DFT results

When O diffusing interstitially in hexagonal WC (space group P-6m2) (along the [001] axis of most rapid transport, exposed to H2O and H2 at 1 bar each, treated as a dilute solid solution with no compound precipitation) is calculated with PBEsol + harmonic transition-state theory on rescaled r²SCAN geometries and vibrations (remark: not checked against measurements; a lower path may have been missed), the log10 permeability in atoms/(m·s) at 100 °C is -78.6, the log10 permeability in atoms/(m·s) at 400 °C is -34.3 and the log10 permeability in atoms/(m·s) at 800 °C is -13.7.
When Cl migration by the interstitial mechanism in Ta2N (space group P-31m) (at rest Cl takes a site of N and pushes that atom out, in the fastest direction, within the (001) plane, under 1 bar each of HCl and H2, as if the solution stayed dilute and no compound formed) is calculated with r²SCAN+rVV10 + harmonic transition-state theory on rescaled r²SCAN geometries and vibrations (remark: not checked against measurements; the lowest interstitial has a host atom off its site, which may take a high barrier to reach; the small cell strains the saddle, raising its energy; reaching this path from the most stable site may cost more), the log10 permeability in atoms/(m·s) at 100 °C is -74.1, the log10 permeability in atoms/(m·s) at 400 °C is -33.8 and the log10 permeability in atoms/(m·s) at 800 °C is -15.1.
When O diffusing interstitially in cubic Ni3Si (space group Pm-3m) (in 1 bar H2O + 1 bar H2, dilute limit assumed, compound phases excluded) is calculated with r²SCAN + harmonic transition-state theory (remark: not checked against measurements), the log10 permeability in atoms/(m·s) at 100 °C is -36.7, the log10 permeability in atoms/(m·s) at 400 °C is -11.2 and the log10 permeability in atoms/(m·s) at 800 °C is 0.8.
We ran PBEsol + harmonic transition-state theory on rescaled r²SCAN geometries and vibrations on S diffusing interstitially in cubic NiAl (space group Pm-3m) (in 1 bar H2S + 1 bar H2, dilute limit assumed, compound phases excluded) (remark: not checked against measurements; the small cell strains the saddle, raising its energy) and found that its log10 permeability in atoms/(m·s) at 100 °C is -38.6, its log10 permeability in atoms/(m·s) at 400 °C is -12.5 and its log10 permeability in atoms/(m·s) at 800 °C is -0.3.
We ran RPBE + harmonic transition-state theory on rescaled r²SCAN geometries and vibrations on O migration by the interstitial mechanism in CoAl (space group Pm-3m) (under 1 bar of O2, as if the solution stayed dilute and no compound formed) (remark: not checked against measurements; run without spin, though r2SCAN would give the crystal moments; the barrier differs much at the rougher settings that chose the path) and found that its log10 permeability in atoms/(m·s) at 100 °C is 8.6, its log10 permeability in atoms/(m·s) at 400 °C is 12.6 and its log10 permeability in atoms/(m·s) at 800 °C is 14.6.
When N migration by the interstitial mechanism in TiAl3 (space group I4/mmm) (in the fastest direction, within the (001) plane, under 1 bar of N2, as if the solution stayed dilute and no compound formed) is calculated with r²SCAN + harmonic transition-state theory (remark: not checked against measurements; beyond the dilute limit, so only a formal value), the log10 permeability in atoms/(m·s) at 100 °C is 10.7, the log10 permeability in atoms/(m·s) at 400 °C is 13.9 and the log10 permeability in atoms/(m·s) at 800 °C is 15.5.
When H diffusing interstitially in cubic TiC (space group Fm-3m) (over-barrier hopping only, P_H2 = 1 bar, extrapolated from the dilute limit, compound precipitation ignored) is calculated with r²SCAN+rVV10 + harmonic transition-state theory on rescaled r²SCAN geometries and vibrations (remark: not checked against measurements), the log10 permeability in atoms/(m·s) at 100 °C is 0.1, the log10 permeability in atoms/(m·s) at 400 °C is 8.7 and the log10 permeability in atoms/(m·s) at 800 °C is 12.8.
We ran r²SCAN + harmonic transition-state theory on O migration by the interstitial mechanism in Zr (space group P63/mmc) (in the fastest direction, nearly isotropic, under 1 bar each of H2O and H2, as if the solution stayed dilute and no compound formed) (remark: this method missed its lab check on diffusivities; beyond the dilute limit, so only a formal value) and found that its log10 permeability in atoms/(m·s) at 100 °C is 43.5, its log10 permeability in atoms/(m·s) at 400 °C is 33.3 and its log10 permeability in atoms/(m·s) at 800 °C is 28.7.
When F diffusing interstitially in tetragonal Ru2Al3 (space group I4/mmm) ((001) in-plane, fastest direction overall, F2 gas at 1 bar, extrapolated from infinite dilution assuming no compound forms) is calculated with r²SCAN + harmonic transition-state theory (remark: not checked against measurements; the barrier differs much at the rougher settings that chose the path; beyond the dilute limit, so only a formal value), the log10 permeability in atoms/(m·s) at 100 °C is 13.5 and the log10 permeability in atoms/(m·s) at 400 °C is 15.5.
We ran r²SCAN + harmonic transition-state theory on O diffusing interstitially in hexagonal Ti2AlC (space group P6_3/mmc) ((001) in-plane, fastest direction overall, O2 gas at 1 bar, extrapolated from infinite dilution assuming no compound forms) (remark: not checked against measurements; one saddle of the network is mostly a move of host atoms, with an assumed prefactor; reaching this path from the most stable site may cost more; beyond the dilute limit, so only a formal value) and found that its log10 permeability in atoms/(m·s) at 100 °C is 52.7, its log10 permeability in atoms/(m·s) at 400 °C is 37.2 and its log10 permeability in atoms/(m·s) at 800 °C is 30.1.
When F migration by the interstitial mechanism in WN (space group Pm-3m) (at rest F takes a site of N and pushes that atom out, under 1 bar of F2, as if the solution stayed dilute and no compound formed) is calculated with RPBE + harmonic transition-state theory on rescaled r²SCAN geometries and vibrations (remark: not checked against measurements; the lowest interstitial has a host atom off its site, which may take a high barrier to reach; in the undisturbed crystal it would dissolve less, bind to vacancies much more strongly and perhaps move faster; a lower path may have been missed; reaching this path from the most stable site may cost more; beyond the dilute limit, so only a formal value), the log10 permeability in atoms/(m·s) at 100 °C is -35.4 and the log10 permeability in atoms/(m·s) at 400 °C is -11.7.
When O diffusing interstitially in cubic V (space group Im-3m) (in 1 bar H2O + 1 bar H2, dilute limit assumed, compound phases excluded) is calculated with PBEsol + harmonic transition-state theory on rescaled r²SCAN geometries and vibrations (remark: the same calculation in r2SCAN missed its lab check on diffusivities; run without spin, though r2SCAN would give the crystal moments; beyond the dilute limit, so only a formal value), the log10 permeability in atoms/(m·s) at 100 °C is 31.4, the log10 permeability in atoms/(m·s) at 400 °C is 26.5 and the log10 permeability in atoms/(m·s) at 800 °C is 24.4.
When O diffusing interstitially in cubic Cu (space group Fm-3m) (P_O2 = 1 bar, hypothetical dilute solution with compound formation suppressed) is calculated with PBEsol + harmonic transition-state theory on rescaled r²SCAN geometries and vibrations (remark: the same calculation in r2SCAN missed its lab check on diffusivities), the log10 permeability in atoms/(m·s) at 100 °C is 6.3, the log10 permeability in atoms/(m·s) at 400 °C is 11.5 and the log10 permeability in atoms/(m·s) at 800 °C is 14.0.
We ran r²SCAN+rVV10 + harmonic transition-state theory on rescaled r²SCAN geometries and vibrations on F diffusing interstitially in cubic AuAl2 (space group Fm-3m) (P_F2 = 1 bar, hypothetical dilute solution with compound formation suppressed) (remark: not checked against measurements; the barrier differs much at the rougher settings that chose the path; in at least one functional the barrier is too small to resolve; beyond the dilute limit, so only a formal value) and found that its log10 permeability in atoms/(m·s) at 100 °C is 43.7, its log10 permeability in atoms/(m·s) at 400 °C is 32.6 and its log10 permeability in atoms/(m·s) at 800 °C is 27.5.
We ran RPBE + harmonic transition-state theory on rescaled r²SCAN geometries and vibrations on He diffusing interstitially in cubic Al3Sc (space group Pm-3m) (He partial pressure 1 bar, ideal dilute solution model, compounds not considered) (remark: not checked against measurements) and found that its log10 permeability in atoms/(m·s) at 100 °C is -37.1, its log10 permeability in atoms/(m·s) at 400 °C is -13.2 and its log10 permeability in atoms/(m·s) at 800 °C is -2.1.
We ran RPBE + harmonic transition-state theory on rescaled r²SCAN geometries and vibrations on O diffusing interstitially in tetragonal CuAl2 (space group I4/mcm) (fastest diffusion direction [001], 1 bar O2, dilute limit assumed, compound formation neglected) (remark: not checked against measurements; beyond the dilute limit, so only a formal value) and found that its log10 permeability in atoms/(m·s) at 100 °C is 47.3, its log10 permeability in atoms/(m·s) at 400 °C is 34.2 and its log10 permeability in atoms/(m·s) at 800 °C is 28.1.
When F diffusing interstitially in hexagonal Ti (space group P6_3/mmc) (direction of maximum diffusivity, only weakly anisotropic, in 1 bar F2, extrapolated from the dilute limit ignoring compound formation) is calculated with r²SCAN + harmonic transition-state theory (remark: not checked against measurements; beyond the dilute limit, so only a formal value), the log10 permeability in atoms/(m·s) at 100 °C is 51.0, the log10 permeability in atoms/(m·s) at 400 °C is 36.6 and the log10 permeability in atoms/(m·s) at 800 °C is 30.0.
We ran r²SCAN+rVV10 + harmonic transition-state theory on rescaled r²SCAN geometries and vibrations on O migration by the interstitial mechanism in Ni3Al (space group Pm-3m) (under 1 bar of O2, as if the solution stayed dilute and no compound formed) (remark: not checked against measurements; run without spin, though r2SCAN would give the crystal moments; beyond the dilute limit, so only a formal value) and found that its log10 permeability in atoms/(m·s) at 100 °C is 12.0 and its log10 permeability in atoms/(m·s) at 400 °C is 14.6.
We ran RPBE + harmonic transition-state theory on rescaled r²SCAN geometries and vibrations on O diffusing interstitially in trigonal Ni2Al3 (space group P-3m1) (fast-diffusion direction, which lies in the (001) plane, H2O/H2 atmosphere at 1 bar per gas, dilute-limit model excluding compound formation) (remark: not checked against measurements; a lower path may have been missed; reaching this path from the most stable site may cost more) and found that its log10 permeability in atoms/(m·s) at 100 °C is 7.8 and its log10 permeability in atoms/(m·s) at 400 °C is 13.2.
We ran r²SCAN + harmonic transition-state theory on He diffusing interstitially in cubic RuAl (space group Pm-3m) (He partial pressure 1 bar, ideal dilute solution model, compounds not considered) (remark: not checked against measurements; the barrier differs much at the rougher settings that chose the path) and found that its log10 permeability in atoms/(m·s) at 100 °C is -52.3, its log10 permeability in atoms/(m·s) at 400 °C is -21.6 and its log10 permeability in atoms/(m·s) at 800 °C is -7.4.
When O migration by the interstitial mechanism in Pt (space group Fm-3m) (under 1 bar each of H2O and H2, as if the solution stayed dilute and no compound formed) is calculated with r²SCAN + harmonic transition-state theory (remark: this method missed its lab check on diffusivities; run without spin, though r2SCAN would give the crystal moments), the log10 permeability in atoms/(m·s) at 100 °C is -52.2, the log10 permeability in atoms/(m·s) at 400 °C is -19.6 and the log10 permeability in atoms/(m·s) at 800 °C is -4.3.
We ran r²SCAN + harmonic transition-state theory on F diffusing interstitially in cubic W (space group Pm-3n) (in 1 bar HF + 1 bar H2, dilute limit assumed, compound phases excluded) (remark: not checked against measurements) and found that its log10 permeability in atoms/(m·s) at 100 °C is -55.5, its log10 permeability in atoms/(m·s) at 400 °C is -23.1 and its log10 permeability in atoms/(m·s) at 800 °C is -8.0.
We ran PBEsol + harmonic transition-state theory on rescaled r²SCAN geometries and vibrations on F diffusing interstitially in cubic RhAl (space group Pm-3m) (P_F2 = 1 bar, hypothetical dilute solution with compound formation suppressed) (remark: not checked against measurements) and found that its log10 permeability in atoms/(m·s) at 100 °C is -2.4, its log10 permeability in atoms/(m·s) at 400 °C is 6.8 and its log10 permeability in atoms/(m·s) at 800 °C is 11.1.
When F diffusing interstitially in cubic Ni (space group Fm-3m) (ferromagnetic, 1 bar F2, assuming a dilute solution and no compound formation) is calculated with r²SCAN + harmonic transition-state theory on rescaled RPBE geometries and vibrations (remark: not checked against measurements; this functional tends to overestimate metals' moments), the log10 permeability in atoms/(m·s) at 100 °C is -6.8, the log10 permeability in atoms/(m·s) at 400 °C is 4.4 and the log10 permeability in atoms/(m·s) at 800 °C is 9.7.
When F diffusing interstitially in orthorhombic Ni2Si (space group Pnma) (along the [010] axis of most rapid transport, exposed to HF and H2 at 1 bar each, treated as a dilute solid solution with no compound precipitation) is calculated with PBEsol + harmonic transition-state theory on rescaled r²SCAN geometries and vibrations (remark: not checked against measurements), the log10 permeability in atoms/(m·s) at 100 °C is -42.0, the log10 permeability in atoms/(m·s) at 400 °C is -15.6 and the log10 permeability in atoms/(m·s) at 800 °C is -3.3.
When Cl diffusing interstitially in cubic Ir (space group Fm-3m) (P_Cl2 = 1 bar, hypothetical dilute solution with compound formation suppressed) is calculated with r²SCAN + harmonic transition-state theory (remark: not checked against measurements; the small cell strains the interstitial, raising its energy; the small cell strains the saddle, raising its energy), the log10 permeability in atoms/(m·s) at 100 °C is -123.1, the log10 permeability in atoms/(m·s) at 400 °C is -60.5 and the log10 permeability in atoms/(m·s) at 800 °C is -31.4.
We ran r²SCAN + harmonic transition-state theory on rescaled RPBE geometries and vibrations on C diffusing interstitially in cubic Co (space group Fm-3m) (ferromagnetic state, at 1 bar CH4 and 1 bar H2, dilute-solution approximation, ignoring compound formation) (remark: the same calculation in RPBE missed its lab check on diffusivities; this functional tends to overestimate metals' moments) and found that its log10 permeability in atoms/(m·s) at 100 °C is -27.7, its log10 permeability in atoms/(m·s) at 400 °C is -2.6 and its log10 permeability in atoms/(m·s) at 800 °C is 9.3.
When O migration by the interstitial mechanism in Pd (space group Fm-3m) (under 1 bar each of H2O and H2, as if the solution stayed dilute and no compound formed) is calculated with r²SCAN + harmonic transition-state theory (remark: this method missed its lab check on diffusivities; run without spin, though r2SCAN would give the crystal moments), the log10 permeability in atoms/(m·s) at 100 °C is -28.1, the log10 permeability in atoms/(m·s) at 400 °C is -6.4 and the log10 permeability in atoms/(m·s) at 800 °C is 3.8.
When P diffusing interstitially in tetragonal TiAl (space group P4/mmm) (fastest diffusion direction [001], 1 bar P2, dilute limit assumed, compound formation neglected) is calculated with PBEsol + harmonic transition-state theory on rescaled r²SCAN geometries and vibrations (remark: not checked against measurements; run without spin, though r2SCAN would give the crystal moments), the log10 permeability in atoms/(m·s) at 400 °C is 8.7 and the log10 permeability in atoms/(m·s) at 800 °C is 12.3.
When Cl diffusing interstitially in cubic Ta (space group Im-3m) (in 1 bar HCl + 1 bar H2, dilute limit assumed, compound phases excluded) is calculated with r²SCAN+rVV10 + harmonic transition-state theory on rescaled r²SCAN geometries and vibrations (remark: not checked against measurements), the log10 permeability in atoms/(m·s) at 100 °C is -28.7, the log10 permeability in atoms/(m·s) at 400 °C is -8.3 and the log10 permeability in atoms/(m·s) at 800 °C is 1.2.
When B diffusing interstitially in hexagonal Ru (space group P6_3/mmc) (along the [001] axis of most rapid transport, exposed to B2H6 and H2 at 1 bar each, treated as a dilute solid solution with no compound precipitation) is calculated with r²SCAN+rVV10 + harmonic transition-state theory on rescaled r²SCAN geometries and vibrations (remark: the same calculation in r2SCAN missed its lab check on diffusivities), the log10 permeability in atoms/(m·s) at 100 °C is -7.9.
We ran r²SCAN + harmonic transition-state theory on N diffusing interstitially in orthorhombic RhSi (space group Pnma) (along the [010] axis of most rapid transport, exposed to NH3 and H2 at 1 bar each, treated as a dilute solid solution with no compound precipitation) (remark: not checked against measurements) and found that its log10 permeability in atoms/(m·s) at 100 °C is -25.6, its log10 permeability in atoms/(m·s) at 400 °C is -3.8 and its log10 permeability in atoms/(m·s) at 800 °C is 6.5.